Simulation summary

When the Te_P–V_Ga complex in gallium phosphide is calculated with r²SCAN, the (0/+) donor level above the valence band is -0.01 eV, the acceptor ionization energy (-/0) is 0.36 eV and the (2-/-) double acceptor level above the valence band is 0.62 eV.
When Zn on Ga's site next to a vacancy of Ga in InGaZnO4 (space group P2/m) (an ordered alloy) is calculated with PBE0 (remark: Zn_Ga–v_Ga(+1) can rearrange into a lower defect; the host may rearrange around Zn_Ga–v_Ga(+1); the host may rearrange around Zn_Ga–v_Ga(0)), the (0/+) donor level above the valence band is 0.79 eV.